| Compound | Case | Theory | Remark | log10 of the fractional coverage of physisorbed or chemisorbed intact molecules in equilibrium with the gas at 250 °C, not counting reactions |
|---|---|---|---|---|
| Ru(0001) surface covered by disordered RuO2 with 3.8 OH/nm² (Ru native-oxide model) | acetic acid adsorbed, at a gas pressure of 10 Pa, in a 1.57 nm² simulation cell | transition-state theory on r2SCAN+rVV10 | not checked against measurements; one patch of a glass that a learned potential made | -0.1 |